When the reaction O-H* + B2H6 → O-BH2* + BH3* + H2 (with further changes of bonds) on methylated a-SiO2 slab modeling SiOCH, bearing 2.8 Si-CH3 groups and 1.4 OH groups per nm² (1.45 nm² surface unit cell, gas-phase pressure of 10 Pa) is calculated with transition-state theory on rev-vdW-DF2//r²SCAN+rVV10 (remark: this method missed its lab check on sticking probabilities; one patch of a glass that a learned potential made; other bonds change too; the slab may have a lower form), the log10 of the net rate per site in s⁻¹, ignoring competing reactions (150 °C) is -8.0, the log10 of the net rate per site in s⁻¹, ignoring competing reactions (250 °C) is -6.2, the log10 of the net rate per site in s⁻¹, ignoring competing reactions (350 °C) is -5.0 and the log10 of the net rate per site in s⁻¹, ignoring competing reactions (450 °C) is -4.1.